r2SCAN+rVV10 run on hydroxylated (101) face of α-cristobalite SiO2 with 4.9 OH nm⁻² present as single silanols, band of the umbrella of CH3 bonded to Si (3 modes per cell) at the reacting site before the step O-SiMe3* + MoO2Cl2 → O-MoO2Cl* + SiMe3Cl (earlier: SiMe3(NMe2) binds at O-H and loses NMe2 as HNMe2), cell covering 1.6 square nanometres (remark: not checked against measurements) finished: IR intensity per cell from the dynamic dipole normal to the surface = 19 km/mol